Calculated properties

With r2SCAN + spin-orbit coupling, we obtain for electrons as charge carriers in C16H16N2O10Zn (P1) a peak relaxation-time-normalized power factor at 300 K of 4.7 ×10¹⁰ W/(m K² s), a peak relaxation-time-normalized power factor at 600 K of 5.7 ×10¹⁰ W/(m K² s) and a peak relaxation-time-normalized power factor at 900 K of 5.0 ×10¹⁰ W/(m K² s).